| Compound | Symmetry | Case | Method | Remark | Isotropic hyperfine coupling constant of ¹⁷⁷Hf [MHz] | Axial part (A∥ − A_iso)/2 of the ¹⁷⁷Hf hyperfine tensor [MHz] |
|---|---|---|---|---|---|---|
| hafnia | Pca2₁ | nitrogen atom occupying an oxygen lattice site adjacent to a hydrogen interstitial, charge -1, spin 1/2, on the O site with 3 Hf at a mean 2.10 Å, about C1 symmetry, nucleus: Hf with 7 O at 2.06 to 2.22 Å, 3.54 Å from the atom with the most spin | r2SCAN on HSE06 geometries | hardly checked against measurements for such a metal; this charge is never the stable one; the electron may be partly the host's own; the orbital term is left out, and may be large; the isotropic part lacks core polarization | 26.7 | -0.90 |